DFT results

When BaC₂N₂Se₂ (C2/c, monoclinic) is calculated with DFT (r2SCAN), the mean distance from the Ba site to its 4 nearest neighbours is 2.855 Å.